First-principles data

amorphous phase of In-Ga-Zn-O with 2:1:3 cation stoichiometry, O atom (neighbours Zn at 1.87 Å (which has 3 O), Zn at 1.98 Å (4 O), Zn at 2.04 Å (4 O), Zn at 2.07 Å (5 O); 2.93 Å from the defect) at an O vacancy (charge +2; the missing O was bonded to 2 Ga and 1 Zn; nearest metals Ga at 1.4 Å, Zn at 2.2 Å, Ga at 2.5 Å, Zn at 2.7 Å and Zn at 2.8 Å), broadening = 1 eV, energy calibrated to expt. ZnO peak | LAK with a full core hole on r2SCAN geometries (remark: such values missed their lab check; a learned potential made the glass; includes a lasting rearrangement of the glass) | onset of the O K-edge absorption (where the cross-section reaches 0.25 Mb) 531.96 eV | centroid of the O K-edge absorption (over 528 to 548 eV) 538.57 eV | peak energy of the O K-edge absorption (1st of 3 peaks) 533.4 eV | peak energy of the O K-edge absorption (2nd of 3 peaks) 535.8 eV | peak energy of the O K-edge absorption (3rd of 3 peaks) 543.5 eV
amorphous Ga-Zn oxide (Ga:Zn = 1:1), mean spectrum of 8 random O atoms, defect-free, quenched sample 4, 1 eV broadening, energy scale calibrated to ZnO's measured peak | r2SCAN with half a core hole (remark: such values missed their lab check; a learned potential made the glass) | onset of the O K-edge absorption (where the cross-section reaches 0.25 Mb) 532.40 eV | centroid of the O K-edge absorption (over 528 to 548 eV) 539.18 eV | peak energy of the O K-edge absorption (1st of 2 peaks) 535.2 eV | peak energy of the O K-edge absorption (2nd of 2 peaks) 538.0 eV
amorphous phase of In-Ga-Zn-O with 5:1:3 cation stoichiometry, O atom (neighbours Ga at 1.79 Å (which has 4 O), Zn at 1.92 Å (5 O), In at 2.20 Å (6 O)), quenched sample no. 5, free of defects, convolved with a 1 eV broadening function, energies calibrated on the observed peak of ZnO | r2SCAN with a full core hole (remark: such values missed their lab check; a learned potential made the glass) | onset of the O K-edge absorption (where the cross-section reaches 0.25 Mb) 531.94 eV | centroid of the O K-edge absorption (over 528 to 548 eV) 538.45 eV | peak energy of the O K-edge absorption (1st of 2 peaks) 534.4 eV | peak energy of the O K-edge absorption (2nd of 2 peaks) 538.9 eV
amorphous phase of In-Ga-Zn-O with 2:3:1 cation stoichiometry, O atom (neighbours Ga at 1.87 Å (which has 4 O), Ga at 1.87 Å (4 O), Ga at 1.92 Å (4 O)), quenched sample no. 8, free of defects, convolved with a 1 eV broadening function, energies calibrated on the observed peak of ZnO | r2SCAN with a full core hole (remark: such values missed their lab check; a learned potential made the glass) | onset of the O K-edge absorption (where the cross-section reaches 0.25 Mb) 533.12 eV | centroid of the O K-edge absorption (over 528 to 548 eV) 538.84 eV | peak energy of the O K-edge absorption (1st of 3 peaks) 535.7 eV | peak energy of the O K-edge absorption (2nd of 3 peaks) 540.1 eV | peak energy of the O K-edge absorption (3rd of 3 peaks) 542.5 eV
amorphous InGaO_x (In/Ga = 1/2), O atom (neighbours Ga at 1.81 Å (which has 4 O), In at 2.10 Å (6 O), In at 2.11 Å (6 O); 3.83 Å from the defect) at an O vacancy (charge +2; the missing O was bonded to 1 In and 2 Ga; nearest metals Ga at 1.8 Å, Ga at 2.2 Å, In at 2.7 Å, Ga at 3.5 Å and Ga at 3.5 Å), broadening = 1 eV, energy calibrated to expt. ZnO peak | r2SCAN with a full core hole (remark: such values missed their lab check; a learned potential made the glass; includes a lasting rearrangement of the glass) | onset of the O K-edge absorption (where the cross-section reaches 0.25 Mb) 532.07 eV | centroid of the O K-edge absorption (over 528 to 548 eV) 538.47 eV | peak energy of the O K-edge absorption (1st of 2 peaks) 534.1 eV | peak energy of the O K-edge absorption (2nd of 2 peaks) 538.3 eV
amorphous InZnO_x (In/Zn = 1/3), O atom (neighbours Zn at 2.01 Å (which has 4 O), Zn at 2.02 Å (4 O), In at 2.17 Å (5 O), In at 2.36 Å (5 O); 2.58 Å from the defect) at an O vacancy (charge +2; the missing O was bonded to 2 In and 2 Zn; nearest metals In at 2.4 Å, In at 2.5 Å, Zn at 2.5 Å, Zn at 2.9 Å and Zn at 2.9 Å), broadening = 1 eV, energy calibrated to expt. ZnO peak | LAK with a full core hole on r2SCAN geometries (remark: such values missed their lab check; a learned potential made the glass) | onset of the O K-edge absorption (where the cross-section reaches 0.25 Mb) 531.46 eV | centroid of the O K-edge absorption (over 528 to 548 eV) 537.98 eV | peak energy of the O K-edge absorption (1st of 3 peaks) 534.2 eV | peak energy of the O K-edge absorption (2nd of 3 peaks) 537.4 eV | peak energy of the O K-edge absorption (3rd of 3 peaks) 544.2 eV
amorphous InZnO_x (In/Zn = 2/1), O atom (of a hydroxyl; neighbours Zn at 2.05 Å (which has 5 O), In at 2.20 Å (6 O); H at 0.969 Å; 0.97 Å from the defect) at interstitial H (charge +1; as a hydroxyl; nearest metals Zn at 2.4 Å, In at 2.6 Å, In at 2.8 Å, In at 2.8 Å and In at 3.4 Å), broadening = 1 eV, energy calibrated to expt. ZnO peak | LAK with a full core hole on r2SCAN geometries (remark: such values missed their lab check; a learned potential made the glass; includes a lasting rearrangement of the glass) | onset of the O K-edge absorption (where the cross-section reaches 0.25 Mb) 532.46 eV | centroid of the O K-edge absorption (over 528 to 548 eV) 538.93 eV | peak energy of the O K-edge absorption (1st of 2 peaks) 535.3 eV | peak energy of the O K-edge absorption (2nd of 2 peaks) 538.6 eV
amorphous In2O3, O atom (neighbours In at 2.09 Å (which has 6 O), In at 2.12 Å (6 O), In at 2.16 Å (6 O), In at 2.26 Å (6 O)), defect-free, quenched sample 6, 1 eV broadening, energy scale calibrated to ZnO's measured peak | r2SCAN with half a core hole (remark: such values missed their lab check; a learned potential made the glass) | onset of the O K-edge absorption (where the cross-section reaches 0.25 Mb) 531.79 eV | centroid of the O K-edge absorption (over 528 to 548 eV) 538.63 eV | peak energy of the O K-edge absorption (1st of 2 peaks) 533.4 eV | peak energy of the O K-edge absorption (2nd of 2 peaks) 540.4 eV
amorphous In-Ga-Zn oxide (In:Ga:Zn = 4:2:3), O atom (neighbours Ga at 1.93 Å (which has 3 O), Zn at 2.06 Å (5 O), In at 2.11 Å (6 O), In at 2.30 Å (6 O); 3.07 Å from the defect) at an O vacancy (charge 0; the missing O was bonded to 1 In, 1 Ga and 1 Zn; nearest metals Ga at 1.7 Å, Zn at 1.9 Å, In at 2.4 Å, Zn at 3.0 Å and Zn at 3.5 Å), 1 eV broadening, energy scale calibrated to ZnO's measured peak | LAK with a full core hole on r2SCAN geometries (remark: such values missed their lab check; a learned potential made the glass) | onset of the O K-edge absorption (where the cross-section reaches 0.25 Mb) 531.97 eV | centroid of the O K-edge absorption (over 528 to 548 eV) 538.55 eV | peak energy of the O K-edge absorption (1st of 2 peaks) 533.7 eV | peak energy of the O K-edge absorption (2nd of 2 peaks) 538.1 eV
amorphous InGaO_x (In/Ga = 1/5), O atom (neighbours Ga at 1.83 Å (which has 5 O), Ga at 1.83 Å (5 O), Ga at 2.04 Å (5 O)), quenched sample no. 3, free of defects, convolved with a 1 eV broadening function, energies calibrated on the observed peak of ZnO | LAK with a full core hole on r2SCAN geometries (remark: such values missed their lab check; a learned potential made the glass) | onset of the O K-edge absorption (where the cross-section reaches 0.25 Mb) 532.51 eV | centroid of the O K-edge absorption (over 528 to 548 eV) 538.94 eV | peak energy of the O K-edge absorption (1st of 3 peaks) 535.0 eV | peak energy of the O K-edge absorption (2nd of 3 peaks) 540.2 eV | peak energy of the O K-edge absorption (3rd of 3 peaks) 544.4 eV
amorphous phase of In-Ga-Zn-O with 1:1:2 cation stoichiometry, O atom (neighbours Ga at 1.86 Å (which has 4 O), In at 2.07 Å (6 O), In at 2.09 Å (5 O)), quenched sample no. 8, free of defects, convolved with a 1 eV broadening function, energies calibrated on the observed peak of ZnO | LAK with a full core hole on r2SCAN geometries (remark: such values missed their lab check; a learned potential made the glass) | onset of the O K-edge absorption (where the cross-section reaches 0.25 Mb) 531.84 eV | centroid of the O K-edge absorption (over 528 to 548 eV) 538.58 eV | peak energy of the O K-edge absorption (1st of 3 peaks) 534.1 eV | peak energy of the O K-edge absorption (2nd of 3 peaks) 538.8 eV | peak energy of the O K-edge absorption (3rd of 3 peaks) 541.8 eV
amorphous In-Zn oxide (In:Zn = 1:5), O atom (of a hydroxyl; neighbours Zn at 1.98 Å (which has 4 O), Zn at 2.00 Å (4 O), Zn at 2.13 Å (4 O); H at 0.968 Å; 0.97 Å from the defect) at interstitial H (charge +1; as a hydroxyl; nearest metals Zn at 2.5 Å, Zn at 2.5 Å, Zn at 2.6 Å, Zn at 2.7 Å and Zn at 2.8 Å), 1 eV broadening, energy scale calibrated to ZnO's measured peak | r2SCAN with a full core hole (remark: such values missed their lab check; a learned potential made the glass; includes a lasting rearrangement of the glass) | onset of the O K-edge absorption (where the cross-section reaches 0.25 Mb) 533.21 eV | centroid of the O K-edge absorption (over 528 to 548 eV) 539.48 eV | peak energy of the O K-edge absorption (1st of 3 peaks) 536.5 eV | peak energy of the O K-edge absorption (2nd of 3 peaks) 538.7 eV | peak energy of the O K-edge absorption (3rd of 3 peaks) 542.6 eV
amorphous phase of In-Ga-Zn-O with 1:3:6 cation stoichiometry, O atom (neighbours Ga at 1.94 Å (which has 4 O), Zn at 1.96 Å (4 O), Zn at 1.97 Å (4 O), Zn at 2.01 Å (3 O); 2.57 Å from the defect) at an O vacancy (charge +2; the missing O was bonded to 4 Zn; nearest metals Zn at 2.4 Å, Zn at 2.8 Å, Zn at 3.0 Å, Zn at 3.1 Å and Ga at 3.6 Å), broadening = 1 eV, energy calibrated to expt. ZnO peak | r2SCAN with a full core hole (remark: such values missed their lab check; a learned potential made the glass; includes a lasting rearrangement of the glass) | onset of the O K-edge absorption (where the cross-section reaches 0.25 Mb) 532.54 eV | centroid of the O K-edge absorption (over 528 to 548 eV) 538.69 eV | peak energy of the O K-edge absorption (1st of 4 peaks) 533.9 eV | peak energy of the O K-edge absorption (2nd of 4 peaks) 535.6 eV | peak energy of the O K-edge absorption (3rd of 4 peaks) 537.3 eV | peak energy of the O K-edge absorption (4th of 4 peaks) 544.0 eV
amorphous In-Zn oxide (In:Zn = 1:2), O atom (of a hydroxyl; neighbours Zn at 2.07 Å (which has 4 O), In at 2.16 Å (5 O), In at 2.20 Å (6 O); H at 0.966 Å; 0.97 Å from the defect) at interstitial H (charge +1; as a hydroxyl; nearest metals Zn at 2.5 Å, Zn at 2.6 Å, In at 2.6 Å, In at 2.6 Å and Zn at 2.8 Å), 1 eV broadening, energy scale calibrated to ZnO's measured peak | r2SCAN with a full core hole (remark: such values missed their lab check; a learned potential made the glass) | onset of the O K-edge absorption (where the cross-section reaches 0.25 Mb) 533.26 eV | centroid of the O K-edge absorption (over 528 to 548 eV) 539.42 eV | peak energy of the O K-edge absorption (1st of 2 peaks) 535.7 eV | peak energy of the O K-edge absorption (2nd of 2 peaks) 538.8 eV
amorphous InGaZnO4 (cooled at 3 K/ps), O atom (neighbours Zn at 2.02 Å (which has 4 O), In at 2.07 Å (6 O), Zn at 2.10 Å (5 O), In at 2.12 Å (5 O)), defect-free, quenched sample 6, 1 eV broadening, energy scale calibrated to ZnO's measured peak | LAK with a full core hole on r2SCAN geometries (remark: such values missed their lab check; a learned potential made the glass) | onset of the O K-edge absorption (where the cross-section reaches 0.25 Mb) 531.42 eV | centroid of the O K-edge absorption (over 528 to 548 eV) 538.91 eV | peak energy of the O K-edge absorption (1st of 3 peaks) 532.8 eV | peak energy of the O K-edge absorption (2nd of 3 peaks) 536.2 eV | peak energy of the O K-edge absorption (3rd of 3 peaks) 540.8 eV
amorphous In-Ga oxide (In:Ga = 2:1), O atom (neighbours Ga at 1.82 Å (which has 4 O), Ga at 1.94 Å (5 O), In at 2.16 Å (6 O)), defect-free, quenched sample 5, 1 eV broadening, energy scale calibrated to ZnO's measured peak | r2SCAN with half a core hole (remark: such values missed their lab check; a learned potential made the glass) | onset of the O K-edge absorption (where the cross-section reaches 0.25 Mb) 532.31 eV | centroid of the O K-edge absorption (over 528 to 548 eV) 539.15 eV | peak energy of the O K-edge absorption (1st of 3 peaks) 534.7 eV | peak energy of the O K-edge absorption (2nd of 3 peaks) 538.9 eV | peak energy of the O K-edge absorption (3rd of 3 peaks) 545.8 eV